Simulation summary

Within r2SCAN-D4//PBE0-D3(BJ), the gas-phase reaction [AlMe2I]2 → 2 AlMe2I is found to have a dissociation enthalpy (T = 298 K) of 112.7 kJ/mol.
Within HSE06 on r2SCAN geometries, an O atom (bonded to 3 Ga; 2.44 Å from the defect) at an O vacancy holding one H (charge +1; as H on metal; the missing O was bonded to 2 In and 2 Ga; nearest metals Ga at 1.8 Å, Ga at 2.2 Å, In at 2.3 Å, In at 2.7 Å and Ga at 3.5 Å) in amorphous In-Ga oxide (In:Ga = 1:2) (remark: such values missed their lab check; a learned potential made the glass; includes a lasting rearrangement of the glass) is found to have a nuclear quadrupole coupling constant C_Q of ¹⁷O of 3.40 MHz.
cleavage of SiCl2CH2CHCH2* into CH2CHCH2* and SiCl2* on MnP-type RhSi(011) terminated by Si (axis convention b < a < c) was studied in harmonic transition-state theory on optB88-vdW//rev-vdW-DF2 (remark: the same calculation in rev-vdW-DF2 missed its lab check on barriers), where its log10 of the forward rate constant in s⁻¹ at 200 °C equals 11.1, its log10 of the forward rate constant in s⁻¹ at 300 °C equals 11.6, its log10 of the forward rate constant in s⁻¹ at 400 °C equals 12.0 and its log₁₀(k_−1/s⁻¹), reverse step, per site with θ = 1 for each reacting adsorbate, T = 300 °C equals 8.6.
the Si2 V1(10-13) surface (#180) (outer planes as cut: V/Si2/Si/V2 at depths of 0.0/0.3/0.6/0.9 Å) was studied in RPBE//rev-vdW-DF2 (remark: not checked against measurements), where its surface formation energy (at mid-range chemical potentials) equals 2.27 J m⁻².
The etch step (*Ge)2(*SiH)GeH + Br(g) → (*Ge)2(*SiH)Ge• + HBr(g) (Br• taking H) on H-terminated Si0.5Ge0.5(100)-(2×1) with one H per dimer atom (1.22 nm² slab model) was studied in HSE06-D3(BJ)//r2SCAN+rVV10 with a CCSD(T) cluster correction (remark: this method missed its lab check on barriers; no saddle was found; one random arrangement of the alloy; semilocal DFT tends to lower or remove radicals' barriers), where its overall Ea (max. rise from any state to a later one, incl. desorption) equals 0.19 eV.
Within harmonic transition-state theory on rev-vdW-DF2, the reaction cyclo[CCCH2CH2CCCH2CH]* → CCH2CH2CCCH2CHC* on Ir(111) (remark: this method missed its lab check on barriers) is found to have a log10 of the forward rate constant in s⁻¹ at 200 °C of 2.8, a log10 of the forward rate constant in s⁻¹ at 300 °C of 4.6, a log10 of the forward rate constant in s⁻¹ at 400 °C of 5.9 and a lg(k_rev/s⁻¹) at 300 °C of -2.9.
An O atom (in HMoO3; bonded to Mo; accepting an H bond from O) of the adsorbed product of the step O-MoO2Cl* + H2O → O-MoO2(OH)* + HCl (earlier: MoO2Cl2 binds at O-H and loses Cl as HCl) on amorphous InGaZnO4 with 6.9 OH groups/nm² (θ = 0.86 nm⁻²) was studied in r2SCAN ΔSCF on r2SCAN+rVV10 geometries (remark: not checked against measurements; one small patch, and a learned potential made the glass; the surface is metastable, as it has a lower form; the product may have lower forms), where its O 1s XPS chemical shift referenced to the O atom bonded to Mo in the free MoO2Cl2 molecule equals -2.36 eV, its initial-state contribution to the oxygen 1s chemical shift from oxygen bonded to molybdenum in MoO2Cl2 vapour equals -1.22 eV and its electronic relaxation part of the oxygen 1s XPS shift, referenced to O attached to Mo in MoO2Cl2 vapour equals -1.14 eV.
The removal of one surface atom as GeH2(g) on germanium (100) surface, initially bare with p(2×2) buckled dimers, with 6.3 × 10¹⁴ H atoms/cm² adsorbed (A = 1.28 nm² per surface cell) was studied in HSE06//r2SCAN+rVV10 (remark: not checked against measurements; an upper bound), where its ΔE_removal at the most favorable site found, with any ligands drawn from the surface equals 5.02 eV.
A neutral N atom on C's site in H-covered diamond(001)-2×1 (lateral cell area of 1.01 nm²) was studied in r2SCAN+rVV10 (remark: a carrier lies partly on the slab's underside; includes a rearrangement of the surface), where its Bader charge of the N atom (in the second atomic layer) equals -0.99 e, its Bader charge of the N atom (in the third atomic layer (between the dimer rows)) equals -0.95 e, its Bader charge of the N atom (in the third atomic layer (under a dimer row)) equals -1.06 e and its Bader charge of the N atom (in the fourth atomic layer (between the dimer rows)) equals -0.97 e.
Within ωB97M-V//ωB97X-D3(BJ), the gas-phase dissociation B(NH2)3 → B(NH2)2 + NH2 (remark: not checked against measurements) is found to have a D_0 of 5.42 eV.
Cu–O bond scission in CuO(Me-amd)* to form Cu(Me-amd)* and O* on Cu(111) (Me-amd: N,N'-dimethylacetamidinate) was studied in harmonic transition-state theory on optB88-vdW//rev-vdW-DF2 (remark: the same calculation in rev-vdW-DF2 missed its lab check on barriers), where its log10 of the forward rate constant in s⁻¹ at 200 °C equals 4.6, its log10 of the forward rate constant in s⁻¹ at 300 °C equals 6.0, its log10 of the forward rate constant in s⁻¹ at 400 °C equals 7.0 and its log₁₀(k_−1/s⁻¹), reverse step, per site with θ = 1 for each reacting adsorbate, T = 300 °C equals 11.2.
Within HSE06 + Boltzmann transport with a constant mean free path, Ag3 Al2 La1 (#191) (after r2SCAN structural relaxation) (remark: the same calculation in r2SCAN missed its lab check) is found to have a low-field Hall coefficient R0 for H ∥ a at T = 295 K of 1.45 ×10⁻¹⁰ m³/C, an ordinary weak-field Hall coefficient at 295 K with the field along the c axis (negative for electron-like carriers) of 3.48 ×10⁻¹⁰ m³/C and an ordinary ⟨RH⟩ (295 K, B → 0, orientation average) of 2.13 ×10⁻¹⁰ m³/C.
the gas-phase reaction WOCl → WO + Cl was studied in ωB97M(2)//PBE0-D3(BJ) (remark: spin-orbit coupling is treated only roughly; a ground state's spin is unsure), where its ΔH_298K of reaction equals 439.8 kJ/mol.
Within PBEsol (partly with r2SCAN force constants) + T-matrix and Boltzmann transport, substitutional hafnium on the zinc site (Hf(Zn)) in O1 Zn1 (defects of charge +2 at 1×10²⁰ cm⁻³, no scattering by free electrons or holes, mean over crystal directions) (remark: the same calculation in r2SCAN missed its lab check on dopants that give free carriers; the defect's scattering is probably a little low; the change in the bonds probably reaches beyond the atoms calculated) is found to have a lattice contribution to thermal conductivity at 300 K including boundary scattering with Lb = 20 nm of 8.19 W/(m K), a lattice contribution to thermal conductivity at 300 K including boundary scattering with Lb = 100 nm of 13.6 W/(m K) and a lattice contribution to thermal conductivity at 300 K including boundary scattering with Lb = 1000 nm of 19.1 W/(m K).
Within TASK, Cu2 Ga1 Sr1 (#166) (remark: not checked against measurements) is found to have a (ρ₀λ)_a, constant mean free path of 8.91 ×10⁻¹⁶ Ω m², a ρλ along the c axis at constant λ of 87.5 ×10⁻¹⁶ Ω m² and a ρλ averaged over directions at constant λ of 12.7 ×10⁻¹⁶ Ω m².
gaseous TaClBr (name: bromochlorotantalum) was studied in binary-encounter-Bethe (BEB) theory on Hartree-Fock orbitals with an ωB97M-V threshold (remark: not checked against measurements; Hartree-Fock's electronic state may differ from DFT's; a ground state's spin is unsure), where its 8 eV total electron ionisation (EI) cross-section equals 0.000511 Å², its 10 eV total electron ionisation (EI) cross-section equals 0.680 Å², its 12 eV total electron ionisation (EI) cross-section equals 1.37 Å², its 15 eV total electron ionisation (EI) cross-section equals 3.42 Å², its 20 eV total electron ionisation (EI) cross-section equals 6.67 Å² and its 30 eV total electron ionisation (EI) cross-section equals 10.3 Å².
Within HSE06 + Boltzmann transport with a constant relaxation time, LuPd3 (Pm-3m) (r2SCAN structure) (remark: the same calculation in r2SCAN missed its lab check on Hall coefficients for a constant mean free path) is found to have an ordinary low-field Hall coefficient RH at 295 K (negative for electrons) of 0.893 ×10⁻¹⁰ m³/C.
gaseous TeCl(OEt) (name: chloro(ethoxo)tellurium) was studied in binary-encounter-Bethe (BEB) theory on Hartree-Fock orbitals with an ωB97M-V threshold (remark: not checked against measurements), where its 10 eV total electron ionisation (EI) cross-section equals 0.429 Å², its 12 eV total electron ionisation (EI) cross-section equals 0.966 Å², its 15 eV total electron ionisation (EI) cross-section equals 2.42 Å², its 20 eV total electron ionisation (EI) cross-section equals 5.58 Å², its 30 eV total electron ionisation (EI) cross-section equals 10.0 Å² and its 50 eV total electron ionisation (EI) cross-section equals 13.6 Å².
Within r2SCAN+rVV10, dicobalt hexacarbonyl tert-butylacetylene adsorbed on bare bixbyite In2O3(111) (molecular adsorption, coverage 0.56 nm⁻²) (remark: at best metastable, as a reacted form is lower in r2SCAN+rVV10; a bond of the surface opens) is found to have a surface distortion energy of 2.31 eV, an E(adsorbate in adsorbed geometry) − E(relaxed free adsorbate) of 2.57 eV, an interaction energy of the strained adsorbate and surface in the distortion/interaction analysis of -6.65 eV and a nonlocal vdW term of the adsorption energy of -0.89 eV.
An O atom (bonded to 2 In, 1 Ga and 1 Zn at 1.98 to 2.29 Å) in amorphous phase of In-Ga-Zn-O with 5:1:3 cation stoichiometry (defect-free quenched configuration #3) was studied in HSE06 on r2SCAN geometries (remark: such values missed their lab check; a learned potential made the glass), where its nuclear quadrupole coupling constant C_Q of ¹⁷O equals 2.73 MHz.
wurtzite AlN doped with 12.5% B on the cation sites (σ = 0, single SQS configuration, Al42B6N48) was studied in HSE06, where its ε11^S (static, ⊥ c) equals 8.28 and its c-axis static dielectric constant, strain-clamped equals 9.66.
Within r²SCAN, amorphous quaternary In-Ga-Zn-O oxide, In:Ga:Zn = 1:4:1 by atom count (remark: a learned potential made the glass) is found to have a proportion of Ga atoms with CN = 4 of 62 %, a proportion of Ga atoms with CN = 5 of 33 % and a proportion of Ga atoms with CN = 6 of 5 %.
A Zn atom (bonded to 4 O; 2.58 Å from the defect) at interstitial H (charge +1; as a hydroxyl; nearest metals Ga at 2.4 Å, Zn at 2.6 Å, In at 2.6 Å, Ga at 2.7 Å and Zn at 2.9 Å) in amorphous phase of In-Ga-Zn-O with 1:3:2 cation stoichiometry was studied in r²SCAN (remark: not checked against measurements; a learned potential made the glass; without the cell's charged background, about 0.2 eV higher per unit of positive charge; with the core hole its sign may differ), where its initial-state ΔBE(Zn 1s) vs. the Zn mean in the defect-free film equals 0.13 eV and its initial-state Zn 1s core-level shift (CLS) from the same atom's binding energy in the pristine structure equals 0.10 eV.
Within r2SCAN+rVV10, aniline adsorbed on bare anatase TiO2(101) (molecular adsorption, coverage 0.86 nm⁻²) is found to have a total Bader charge summed over the adsorbate atoms, net of nuclear charge of 0.12 e and a vacuum energy level shift on adsorption of -0.77 eV.
Na on Mo's site in MoSi2 (I4/mmm) (rich limits set by the pure elements or spontaneous vacancies, ignoring other compounds) was studied in PBEsol on r2SCAN geometries (remark: not checked against measurements; may not be converged with the cell's size), where its heat of solution of bulk sodium at the Mo-rich limit equals 4.80 eV and its heat of solution of bulk sodium at the Si-rich limit equals 3.00 eV.
Within LC-ωPBE-D3(BJ)/SMD//B3LYP-D4 with no outer waters and a literature proton hydration energy, the acid dissociation [Ag(OH)(H2O)] ⇌ [Ag(OH)2]⁻ + H⁺ in water (remark: the same calculation in ωB97M-V/SMD missed its lab check; the method's mean absolute error on like measurements is 4.1 log units) is found to have a dissociation constant (pKa, 25 °C) of 14.0.
Within ωB97X-D3(BJ), gaseous Pb(OH)4 (name: tetrahydroxolead) is found to have a central atom–ligand distance d(Pb–O) of 2.038 angstrom, a smallest angle subtended at lead by two bonded oxygen atoms of 106 degrees and a maximum O-Pb-O angle of 117 degrees.
w-AlN with Be at 18.8% of the metal sites and charge-balancing vacancies at 6.25% of the N sites (σ = 0, single SQS configuration, Al39Be9N45) was studied in r2SCAN+rVV10, where its average Born effective charge of Al perpendicular to the c axis equals 2.48 e, its mean Z*zz of Al (z ∥ c) equals 2.63 e, its average Born effective charge of Be perpendicular to the c axis equals 1.57 e, its mean Z*zz of Be (z ∥ c) equals 1.72 e, its average Born effective charge of N perpendicular to the c axis equals -2.47 e and its mean Z*zz of N (z ∥ c) equals -2.62 e.
wurtzite GaN with Y on 16.7% of the cation sites (stress-free, one quasi-random Ga40Y8N48 cell, uniform polarization reversal through the layered hexagonal structure) was studied in LDA (remark: the same calculation in r2SCAN+rVV10 missed its lab check; real films switch at far lower fields), where its intrinsic coercive field for forward switching, from the steepest slope of the energy path equals 30.5 MV/cm and its intrinsic Ec from the steepest slope of the path (backward) equals 30.5 MV/cm.
H2O + Hf(OH)3(NHHf(OH)3) → Hf(OH)3(NH2) + Hf(OH)4 (in water) (1 M in pure H2O, no dissociation, no explicit solvent waters) was studied in DLPNO-CCSD(T)/CBS//B3LYP-D4 plus ωB97M-V/SMD solvation (remark: checked against only a few measurements), where its Gibbs free energy of reaction at 25 °C equals -66.3 kJ/mol.
Sc- and P-codoped o-Hf0.5Zr0.5O2 (Pca2₁), Sc at 3.12% and P at 3.12% of the cation sublattice (σ = 0, single SQS configuration, Hf15Zr15ScPO64) was studied in r2SCAN+rVV10, where its Bader charge of Sc (average) equals 2.13 e, its Bader charge of Hf (average) equals 2.73 e, its Bader charge of Zr (average) equals 2.69 e, its Bader charge of P (average) equals 3.83 e and its Bader charge of O (average) equals -1.36 e.
BH2N(C(CH3)(NCH3))(CH3)(ad) on the cobalt (0001) crystal face was studied in detailed balance with unit sticking on r2SCAN+rVV10//rev-vdW-DF2 (remark: the same calculation in rev-vdW-DF2 missed its lab check on binding energies), where its log10 k_des (s⁻¹) at 200 °C equals -8.8, its log10 k_des (s⁻¹) at 300 °C equals -3.8 and its log10 k_des (s⁻¹) at 400 °C equals -0.3.